DFT results

[LAK on r²SCAN geometries] amorphous InGaZnO4, Zn atom (bonded to 4 O; 3.60 Å from the defect) at interstitial H (charge +1; as a hydroxyl; nearest metals Ga at 2.5 Å, Zn at 2.5 Å, Zn at 2.5 Å, Zn at 2.6 Å and Ga at 3.0 Å) (remark: such values missed their lab check; a learned potential made the glass): C_Q(⁶⁷Zn) = 25.2 MHz